Task: estimate the r²SCAN result for S on C's site next to S on C's site in C in Fd-3m (charge 0, C2h but nearly D3d symmetry, local vibrational mode: the only one).
Answer: mode frequency (harmonic) 1381 1/cm and harmonic wavenumber (³⁴S in place of ³²S at both of the defect's S) 1370 cm-1

Task: estimate the HSE06 on r²SCAN geometries result for an O atom (bonded to 3 Ga; 3.06 Å from the defect) (the higher in coupling of 2 such) at an O vacancy (charge 0; the missing O was bonded to 1 In and 2 Ga; nearest metals In at 1.8 Å, Ga at 1.8 Å, Ga at 3.0 Å, Ga at 3.1 Å and Ga at 3.5 Å) in a-In-Ga-O (cation ratio In:Ga = 1:5) (remark: such values missed their lab check; a learned potential made the glass).
Answer: ¹⁷O C_Q 5.39 MHz

Q: What does HSE give for a Si dangling bond (backed by one Ge, one O and one Si) with B in place of the Si near the interface of HfO2/SiO2 on Si0.5Ge0.5(001) strained to Si (0.6 Å into Si₀.₅Ge₀.₅ from interface 1 (top (001) face of Si₀.₅Ge₀.₅, in contact with SiO₂)) (remark: one site in one model)?
A: The total spin magnetisation in charge state 0 is 0.00 Bohr magnetons, the minimum bond length at the B atom (B–O bond), charge state 0 is 1.355 Å and the net atomic charge on the B atom from IAO population analysis, charge state 0 is 0.05 e.

Q: What does r²SCAN+rVV10 give for the short-circuited Cr(110)/Pca2_1-HfO₂(001)/Cr(110) heterostructure (8 cation planes thick, bcc Cr strained to fit the film, abrupt single-domain model, polarization counted from cubic fluorite, at the interface that the polarization points away from) (remark: not checked against measurements; the electrode is strained by up to 5.4%)?
A: The d(outermost film cations–first electrode plane) is 2.68 Å, the Δz_buckling (first electrode layer) is 0.27 Å, the net Bader charge on the half of the electrode adjacent to the interface is 3.79 e/nm², the ⟨q_Bader⟩ of the film's outermost O atoms is -1.29 e and the maximum O–cation rumpling at the film's termination (positive for O outward) is 1.52 Å.

Task: estimate the RPBE//rev-vdW-DF2 result for H₂(ads) on Ru(0001) at a preadsorbed hfac coverage of 1.9 nm⁻² (1.59 nm² cell, hfac: hexafluoroacetylacetonate) (remark: the same calculation in rev-vdW-DF2 missed its lab check on clean surfaces).
Answer: adsorption energy (negative values indicate binding) -0.24 eV

Q: What does r²SCAN ΔSCF on r²SCAN+rVV10 geometries give for an O atom (bonded to 2 Si of the surface) of reacted N2O (split into N2 (with no bond to the surface) and O (on Si)) on Si(100)-(2×1) with one NH₂ and one H coadsorbed on each dimer in a non-alternating arrangement along the row (coverage = 0.85/nm2) (remark: not checked against measurements; other products may be lower)?
A: The O 1s BE shift (reference: O attached to N in N₂O vapor) is -6.41 eV, the O 1s CLS in the initial-state approximation, relative to O bonded to N in isolated N₂O molecules is -3.02 eV and the screening contribution to the O 1s binding energy shift with respect to O bound to N in gaseous N₂O is -3.39 eV.

Task: estimate the ωB97X-D3(BJ) result for a ligand-transfer intermediate in the gas-phase reaction Zr(CH₃)₂F₂ + Al(CH₃)₃ → Zr(CH₃)₃F + Al(CH₃)₂F (singlet spin state, old bonds retained alongside the new).
Answer: molar entropy at 298 K and 1 bar referenced to the isolated reactants -188.7 J/(mol K) and Hirshfeld fragment charge (first reactant) -0.09 e

Task: estimate the r²SCAN result for a Ga atom (with a share of the trapped electrons; neighbours O at 1.86, 1.87 and 1.89 Å; nearest metal Ga at 2.49 Å; 5.09 Å from the defect) at interstitial H (charge -1; as a hydroxyl; nearest metals Zn at 2.3 Å, Ga at 2.6 Å, In at 2.7 Å, In at 2.7 Å and In at 2.8 Å) in a-In–Ga–Zn–O with cation ratio In:Ga:Zn = 1:2:1 (remark: such values missed their lab check; a learned potential made the glass; metals trap two of the electrons, and in HSE06 such forms are almost never as stable as charge +1; includes a lasting rearrangement of the glass).
Answer: quadrupole interaction constant C_Q of the ⁷¹Ga nucleus -20.7 MHz and η (EFG) 0.17